First-principles data

| Formula | Space group | Case | Method | Result |
|---|---|---|---|---|
| 4H-SiC | P6₃mc, no. 186 | Os atom occupying a Si lattice site (Os_Si), 4H polytype, charge +1, spin 1/2, on the quasi-cubic site of Si, about Cs symmetry, nucleus: C with 3 Si at 1.90 Å and 1 Os at 1.97 Å, 1.97 Å from the atom with the most spin | r2SCAN on HSE06 geometries | Voronoi atomic spin population ρ 0.031 electrons |
| monoclinic HfO₂ | P2₁/c, no. 14 | Ta–Ca defect pair (Ta_Hf–Ca_Hf), charge -2, spin 1/2, about C1 symmetry, nucleus: Ta with 7 O at 1.96 to 2.26 Å, part of the defect and with the most spin | HSE06 | Voronoi atomic spin population ρ 0.668 electrons; s contribution to the site's PAW-sphere spin magnetisation 0.080 electrons; atomic p spin population ρ_p (PAW sphere) 0.001 electrons; d contribution to the site's PAW-sphere spin magnetisation 0.661 electrons; f-orbital spin population in the atom's PAW sphere 0.001 electrons |